First-principles data

When H2 adsorbed on product state of O-H* + Ru(EtCp)(NC4H4) → O-Ru(EtCp)* + pyrrole on a-HfO<sub>2</sub> at 6.7 OH nm⁻² (1.19 nm² supercell) is calculated with rev-vdW-DF2//r²SCAN+rVV10 (remark: not checked against measurements; one patch of a glass that a learned potential made), the energy of molecular adsorption, with negative values meaning bound is -0.11 eV.
When MoCl5 adsorbed on a full inhibitor layer of isopropanol (bound by iPrOH → C3H7O* + ½ H2; 5.0 per nm²) on bare TiN(100) slab (1.78 nm² supercell) is calculated with r²SCAN+rVV10 (remark: not checked against measurements; the adsorbed precursor is ionized, so this holds only at about one per cell), the energy of molecular adsorption, with negative values meaning bound is -2.15 eV.